Calculated properties

1. tetragonal lead titanate (210)/lithium peroxide (10-10) heterojunction: r²SCAN+rVV10 with HSE06 band edges valence offset (film less substrate) 1.03 eV, conduction offset (film less substrate) -0.47 eV
2. HgCdTe2(100) [zincblende (110)]/hexagonal copper(I) iodide (10-10) heterojunction: r²SCAN+rVV10 with HSE06 band edges valence offset (film less substrate) 0.12 eV, conduction offset (film less substrate) -2.05 eV
3. strontium titanate (100)/cesium sulfide (001) heterojunction: r²SCAN+rVV10 with HSE06 band edges valence offset (film less substrate) -2.11 eV, conduction offset (film less substrate) -2.00 eV
4. calcium orthostannate (010)/cubic strontium zirconate (110) heterojunction: r²SCAN+rVV10 with HSE06 band edges valence offset (film less substrate) -0.28 eV, conduction offset (film less substrate) -0.65 eV
5. silver pertechnetate (001)/4H silicon carbide (11-20) heterojunction: r²SCAN+rVV10 with HSE06 band edges valence offset (film less substrate) -1.55 eV, conduction offset (film less substrate) -2.17 eV
6. yttrium oxyorthogermanate (20-1)/molybdenum diselenide (0001) heterojunction: r²SCAN+rVV10 with HSE06 band edges valence offset (film less substrate) -1.88 eV, conduction offset (film less substrate) 2.58 eV
7. sodium azide (01-12)/t-HfO2(001) heterojunction: r²SCAN+rVV10 with HSE06 band edges valence offset (film less substrate) 0.89 eV, conduction offset (film less substrate) -0.18 eV
8. cadmium tin phosphide (100)/zinc gallate (100) heterojunction: r²SCAN+rVV10 with HSE06 band edges valence offset (film less substrate) 2.56 eV, conduction offset (film less substrate) -0.66 eV
9. BST50(100) [perovskite (110)]/copper germanium selenide (010) heterojunction: r²SCAN+rVV10 with HSE06 band edges valence offset (film less substrate) -2.54 eV, conduction offset (film less substrate) 0.28 eV
10. magnesium dititanate (110)/indium niobate (010) heterojunction: r²SCAN+rVV10 with HSE06 band edges valence offset (film less substrate) 0.28 eV, conduction offset (film less substrate) -0.14 eV
11. titanium dioxide (110) (P4_2/mnm)/hexagonal boron nitride (0001) heterojunction: r²SCAN+rVV10 with HSE06 band edges valence offset (film less substrate) -1.45 eV, conduction offset (film less substrate) -3.59 eV
12. barium orthoplumbate (112)/indium monoselenide (0001) (P-6m2) heterojunction: r²SCAN+rVV10 with HSE06 band edges valence offset (film less substrate) -0.70 eV, conduction offset (film less substrate) 0.61 eV
13. InGaAs2(100) [zincblende (110)]/AlInP2(112) [zincblende (110)] heterojunction, fit 4: r²SCAN+rVV10 with HSE06 band edges (remark: not checked against measurements) valence offset (film less substrate) 0.85 eV, conduction offset (film less substrate) -0.78 eV
14. P42/nmc ZrO2(100) on F-43m CdSe(110): r²SCAN+rVV10 with HSE06 band edges valence offset (film less substrate) -2.57 eV, conduction offset (film less substrate) 1.73 eV
15. zinc gallate (110)/silver sulfate (011) heterojunction: r²SCAN+rVV10 with HSE06 band edges valence offset (film less substrate) -0.77 eV, conduction offset (film less substrate) 0.49 eV
16. copper indium diselenide (110)/AlGaAs2(100) [zincblende (110)] heterojunction: r²SCAN+rVV10 (remark: not checked against measurements) valence offset (film less substrate) 0.23 eV, conduction offset (film less substrate) -1.13 eV